Computed values

| compound | system | method | remark | calculated mean energy of the impurity band in the gap (above the valence band edge) [eV] | calculated bottom of the impurity band in the gap (above the valence band edge) [eV] | calculated top of the impurity band in the gap (above the valence band edge) [eV] | filling of the impurity band in the gap [%] | share on Ge of the impurity band in the gap [%] | share on Ge's neighbors of the impurity band in the gap [%] |
|---|---|---|---|---|---|---|---|---|---|
| Ge-doped 4H-SiC (P6₃mc, 1.56% of C sites substituted, 7.6×10²⁰ cm⁻³) | ordered neutral k-site dopants, 4 Si neighbors, undoped-host lattice (r2SCAN), site sym. 3m, w/o SOC | DFT (r2SCAN) | not checked against measurements; another form is close in energy, and other methods may prefer it; the valence band edge is ill-defined | 0.23 | -0.03 | 0.42 | 100 | 23 | 16 |